Computed values

| Formula | Symmetry | System | Functional | Result |
|---|---|---|---|---|
| baddeleyite (ZrO2) | - | Cl-Nb pair (ClO–NbZr), charge +1, spin 1/2, on the O site with 3 Zr at a mean 2.09 Å, about C1 symmetry, nucleus: O with 2 Zr at 2.08 to 2.10 Å and 1 Nb at 2.11 Å, 2.11 Å from the atom with the most spin | DD-PBE0 on HSE06 geometries | isotropic ¹⁷O hyperfine coupling a 1.08 MHz; axial ¹⁷O hyperfine coupling b (A∥ = a + 2b) -5.23 MHz; quadrupole coupling eQVzz/h of ¹⁷O -2.46 MHz; net spin on the atom (in its Voronoi cell) 0.044 electrons |
| cubic C | Fd-3m | Be-Ge pair (BeC–GeC), ground-state configuration in each charge state | HSE06 | relaxation volume (charge 0) 10.9 Å³; slope of the formation energy with tensile biaxial strain in the (001) plane (charge 0) -565 meV/%; slope of the formation energy with tensile strain under uniaxial stress along [110] (charge 0, minimum over orientations) -403 meV/%; slope of the formation energy with tensile strain under uniaxial stress along [110] (charge 0, maximum over orientations) -156 meV/% |